monoclinic MgN₃Ti₂ (#12) was studied in r2SCAN, where its G-modulus equals 192 GPa and its Young's modulus equals 458 GPa.